magnesium acetylide [#12]
functional: DFT-PBEsol
mean distance from the Mg site to its 9 nearest neighbours: 2.457 Å